bare Mo(110) surface, reaction MoO2Cl2 → MoOCl2* + O* at a full inhibitor layer of trichloro(propyl)silane (bound by Si(nPr)Cl3 → SiC3H7* + 3 Cl*; 2.0 per nm²), 1.54 nm² cell by optB88-vdW//r²SCAN+rVV10 (remark: not checked against measurements; the inhibitors move aside, over an unknown barrier) → reaction energy (from the separated reactants to the adsorbed products) -1.38 eV
amorphous Al2O3 film surface with an areal OH density of 7.2/nm², reaction O-[C3H9Si]* + MoOCl4 → O-MoCl4(O[C3H9Si])* at a full inhibitor layer of (dimethylamino)trimethylsilane (bound by SiMe3(NMe2) + H* → SiC3H9* + C2H7N; 2.7 per nm²), 1.11 nm² cell by rev-vdW-DF2//r²SCAN+rVV10 (remark: not checked against measurements; one patch of a glass that a learned potential made; the slab has a lower form) → reaction energy (from the separated reactants to the adsorbed products) -0.80 eV
bare Ru(0001) surface, reaction Hf(NMe2)4 → C8H23HfN4* + H* (by C-H scission; Hf(NMe2)4 = tetrakis(dimethylamido)hafnium) at a full inhibitor layer of 1,2,4-triazole (bound by triazole → C2H3N3*; 3.8 per nm²), less one molecule per cell,, 1.57 nm² cell by r²SCAN+rVV10 (remark: not checked against measurements) → reaction energy (from the separated reactants to the adsorbed products) -1.78 eV
SiCl2CH3(ads) → SiClCH3(ads) + Cl(ads) on the W(110) surface by optB88-vdW//rev-vdW-DF2 (remark: not checked against measurements) → reaction energy (each species adsorbed separately) -0.34 eV
elementary step *Al(N(CH3)2)2I → *Al(N(CH3)2)2 + *I over the Al-terminated Al3Ta (110) facet by RPBE//rev-vdW-DF2 (remark: this method puts whole depositions too far uphill) → reaction energy (each species adsorbed separately) 0.21 eV
bare Cu(111) surface, reaction [C6H5S]* + Hf(NMe2)4 → NMe2* + [C6H5S]Hf(NMe2)3 (Hf(NMe2)4 = tetrakis(dimethylamido)hafnium) at a full inhibitor layer of benzenethiol (bound by PhSH → C6H5S* + ½ H2; 5.4 per nm²), less one molecule per cell,, 1.48 nm² cell by rev-vdW-DF2//r²SCAN+rVV10 (remark: not checked against measurements) → reaction energy (from the separated reactants to the adsorbed products) 0.94 eV, reaction energy (from the separated reactants to the separated products) 1.35 eV
the reaction CH3NH* → CH3N* + H* on Si-terminated Mo3Si(110) by optB88-vdW//rev-vdW-DF2 (remark: not checked against measurements) → reaction energy (each species adsorbed separately) 0.34 eV
glassy SiO2, reaction Si-O + HF → Si-F + H-O of one molecule with one Si-O bond, at one 1.65 Å bond picked for a low product, with the attacked Si bonded to 4 O, and the leaving O to 2 Si at an angle of 157° to the bond by r²SCAN on r²SCAN+rVV10 geometries (remark: the same calculation in r2SCAN+rVV10 missed its lab check on reaction energies; a learned potential made the glass) → reaction energy (from the free gas and the empty glass, negative if favourable) -1.06 eV
elementary step CH2CHNH2* → CH2CHNH* + H* at the Al/Ni-terminated (110) surface of NiAl by RPBE//rev-vdW-DF2 (remark: not checked against measurements) → reaction energy (each species adsorbed separately) 0.06 eV
CH3CH2CH3(ads) → CH3CH2CH2(ads) + H(ads) on the Rh(111) surface by optB88-vdW//rev-vdW-DF2 (remark: not checked against measurements) → reaction energy (each species adsorbed separately) 0.23 eV
surface reaction Al(CH3CH(CH2)CH3)2(acac)(ads) → Al(CH3CH(CH2)CH3)(acac)(ads) + CH3CH(CH2)CH3(ads) on Al/Sc-terminated Al3Sc(111), acac: acetylacetonate by r²SCAN+rVV10//rev-vdW-DF2 (remark: this method puts whole depositions too far uphill) → reaction energy (each species adsorbed separately) -0.29 eV
surface step N2H4* + Cl* → NH2NH* + HCl* on the (111) face of iridium by r²SCAN+rVV10//rev-vdW-DF2 (remark: not checked against measurements) → reaction energy (each species adsorbed separately) 0.95 eV
Si(100)-(2×1), with one F on each dimer atom, etch step (*Ge)(*Si)SiF2 + F2(g) → (*Si)SiF3 + *GeF (F2 breaking the Si-Ge back bond; once the site has reacted with 1 F2; Ge in place of one of the site's Si neighbours), 1.18 nm² cell by ωB97M-V//r²SCAN+rVV10 (remark: not checked against measurements; a ligand bridges two atoms, which the equation doesn't show) → reaction energy (from the separated reactants to the product) -7.07 eV
reaction COH* → OH* + C* on Sc/Si-terminated ScSi(010) (axes c < a < b) by optB88-vdW//rev-vdW-DF2 (remark: not checked against measurements; the program warned about an electronic state) → reaction energy (each species adsorbed separately) -1.72 eV
Si3N4(0001) (β phase) covered by NH2 at 6.0 per nm² and NH at 6.0 per nm², etch step (*N)2(*NH)Si(NH2) + HBr(g) → (*N)2(*NH)SiBr + NH3(g) (HBr replacing NH2), 1.50 nm² cell by r²SCAN+rVV10 (remark: not checked against measurements) → reaction energy (from the separated reactants to the separated products) -0.42 eV, reaction energy (from the separated reactants to the adsorbed products, before desorption) -0.70 eV, desorption energy of the gaseous product 0.28 eV
TiN(100) (clean surface), reaction WF6 → WF5* + F* at a full inhibitor layer of acetylacetone (enol) (bound by Hacac → C5H7O2* + ½ H2; 3.4 per nm²), 1.78 nm² cell by optB88-vdW//r²SCAN+rVV10 (remark: not checked against measurements; a product has no bond to the surface, and might desorb; its electronic state is in doubt) → reaction energy (from the separated reactants to the adsorbed products) -0.63 eV